Computed values

At the PET-OMat-S (machine-learned potential) level, Ni1 Pd1 Pt1 Ru1 (Pmmm, orthorhombic) (remark: without LO-TO splitting) shows a top optical phonon of 216 cm-1.
At the WC level, ZrN (P63/mmc) (-4.5% biaxial strain in the (0001) plane) (remark: without LO-TO splitting) shows a top optical phonon of 645 cm-1.